formula; symmetry; system; functional; result
NiCu₆Zn; P4/mmm; -; DFT (PBEsol); cell volume per atom 11 Å^3/atom
FeCu12In3; P4/mmm; +3% uniaxial strain along [100]; HSE12s; "DOS within ~0.4 eV of E_F 0.239 states/eV per atom; electron spin polarization in an energy window around E_F -8.56 %; highest spin magnetic moment among all atomic sites 3.554 Bohr magnetons"
CoRhNi₄Zn₂C₂; I4/mmm; -; PET-OMat-S (machine-learned potential); lowest zone-centre optic mode frequency (negative when imaginary) 60.97 cm-1
Zn₂OCl₂; Fddd; +1.5% uniaxial strain along [001]; DFT-LDA; effective mass of electrons 0.29 mₑ